First-principles data

Compound, Space group, System, Method, Adsorption energy of F by r2SCAN [eV]
Cu6Al19Se32, P-42m, "(001) surface, slab: large", r²SCAN, -0.59